Computed values

Compound, Symmetry, System, Method, Remark, Result
trigonal Ru₂NiAl₃, #164, +4.5% biaxial strain parallel to (0001), r2SCAN, -, cell volume per atom 14 Å^3/atom
cubic La₂InGe, #225, -, SevenNet-0 (machine-learned potential), without LO-TO splitting, highest-frequency Γ mode without LO–TO splitting 67 cm⁻¹